PBEsol on r2SCAN+rVV10 geometries predicts that an isolated slab with 6 metal-atom layers built from bulk P21/c Hf0.5Zr0.5O2 in the (001) orientation (Hf and Zr alternating by plane, 2×1 in-plane cell, bare surfaces, substitutional Sc on Hf (2) and O vacancies (1) per 53 Å² cell, dopants in the middle of the film) (remark: not checked against measurements) has a Sc incorporation energy from bixbyite Sc2O3 with monoclinic HfO2 formed of 0.610 eV per Sc.